Simulation summary

zinc-blende gallium antimonide (F-43m), Te_Sb defect, defect charge +1, concentration 1e20 cm⁻³, carrier-phonon scattering not included
functional: r²SCAN + T-matrix and Boltzmann transport
remark: this method missed its lab check on dopants that give free carriers; the defect's scattering is probably a little low
lattice thermal conductivity at 300 K (free paths limited by boundaries to 20 nm): 4.33 W/(m K)
lattice thermal conductivity at 300 K (free paths limited by boundaries to 100 nm): 10.0 W/(m K)
lattice thermal conductivity at 300 K (free paths limited by boundaries to 1000 nm): 20.9 W/(m K)

amorphous ternary oxide containing indium and zinc in a mole ratio of 1 to 1, Zn atom (bonded to 5 O; 3.76 Å from the defect) at an O vacancy holding two H (charge +2; as one H on metal and a hydroxyl; the missing O was bonded to 4 In; nearest metals In at 2.0 Å, In at 2.1 Å, In at 2.4 Å, In at 2.6 Å and In at 3.5 Å)
functional: DFT (r2SCAN)
remark: not checked against measurements; a learned potential made the glass; without the cell's charged background, about 0.2 eV higher per unit of positive charge; with the core hole its sign may differ
initial-state Zn 1s binding-energy shift (relative to its element's mean in the defect-free film): 0.22 eV
initial-state Zn 1s binding-energy shift (relative to the same atom without the defect): 0.24 eV

zinc-blende-type Al0.83Sc0.17N alloyed with In at a cation fraction of 8.33%, σ = 0, single SQS configuration, Al36Sc8In4N48
functional: DFT (r2SCAN)
remark: not checked against measurements
energy relative to the wurtzite phase: 63.3 meV per formula unit

single Cu adatom on one pseudomorphic layer of Ru grown on Ir(111)
functional: transition-state theory on RPBE with r²SCAN+rVV10's prefactor
remark: not checked against measurements; the added element's arrangement is assumed; only a scale, as the barrier is under 3 kT
rate per path of hopping in the easiest direction (250 °C): 1.9e+11 s⁻¹
rate per path of hopping in the easiest direction (400 °C): 3.4e+11 s⁻¹

otherwise hydrogen-covered silicon (110) surface, reaction Ge2H6(g) → GeH3* + GeH3* (dissociative adsorption; GeH3 goes to the Si atom and GeH3 to the Ge atom) at two bonded surface atoms (bare Si and bare Ge), 1.25 nm² supercell
functional: rev-vdW-DF2//r²SCAN+rVV10
remark: not checked against measurements; other bonds change too; the product isn't quite the equation's
reaction energy (from the separated reactants to the product): -0.76 eV

unsupported (010) nanosheet comprising 2 cationic layers of m-ZrO2 (P21/c), clean slab
functional: HSE06 on r²SCAN+rVV10 geometries
remark: this method missed its lab check; it may have no barrier to the lower form; only metastable; the k-mesh can miss a band edge
ionisation energy (from the bulk band edge, face with the higher vacuum level): 8.32 eV
ionisation energy (from the bulk band edge, face with the lower vacuum level): 8.31 eV

Co(NO) adsorbed on the Si-precovered (15.4 nm⁻²), Co/Si-terminated (100) surface of CoSi, supercell area of 1.17 nm²
functional: r²SCAN+rVV10//rev-vdW-DF2
remark: the same calculation in rev-vdW-DF2 missed its lab check on clean surfaces; the surface itself rearranges; the slab's lower magnetic state isn't used
formation energy (against Co(s), NH3(g), H2O(g) and H2(g)): 1.50 eV
change in adsorption energy from the clean surface (positive if weaker): -1.25 eV

Ba-substituted Pbca HfO2 (antipolar orthorhombic), Ba/(all cations) = 3.12%, compensating O vacancy site fraction = 1.56%, film constrained in plane to the (001) net of the polar phase, biaxially strained by -3%, own lowest-energy orientation, alloy modeled by one Hf31BaO63 SQS
functional: r²SCAN+rVV10
effective coordination number of Ba: 7.2
mean bond length of Ba: 2.610 Å
effective coordination number of Hf: 6.7
mean bond length of Hf: 2.123 Å
effective coordination number of O: 3.3
mean bond length of O: 2.122 Å

pristine (001) facet of C54-type TiSi2, O atom (bonded to H and C, and to Ti of the surface) of intact adsorbed CF3COOH, at a coverage of 0.64/nm²
functional: RPBE ΔSCF on r²SCAN+rVV10 geometries
remark: its lab check passed, but had no case like this; the thin slab distorts; the surface is metastable, as it has a lower form
core-level O 1s binding energy (from the Fermi level, calibrated to one measured line): 534.10 eV

chlorine incorporated at one Si lattice site 0.4 Å beneath the ZrSi2(021) surface (Si-terminated), axes c < a < b
functional: r²SCAN+rVV10 on rescaled rev-vdW-DF2 geometries
remark: the same calculation in rev-vdW-DF2 missed its lab check on pure metals
substitution energy (Cl taken from gaseous HCl minus ½ H2, Si returned to solid Si): -1.19 eV
segregation energy (from the like site 5.3 Å deep, negative if this site is favored): -2.95 eV

clean As-terminated Si(001)-(2×1), reaction Ge (adatom) + As (top layer) → Ge (top layer) + As (adatom) (incorporation of an adatom), 2.36 nm² supercell
functional: HSE06-D3(BJ)//r²SCAN+rVV10
remark: not checked against measurements; includes a rearrangement of the surface
incorporation energy (negative if favourable): 0.61 eV

PhSH adsorbed on α-cristobalite SiO2(101) with 4.9 single silanols per nm², coverage 0.61 per nm², intact
functional: r²SCAN+rVV10
net Bader charge on the adsorbate: 0.06 e
vacuum level shift on adsorption: -0.13 eV